Simulation summary

* SnGeTe3 (space group P21/c): rVV10 average nearest-neighbor distance for tellurium atoms 2.667 angstrom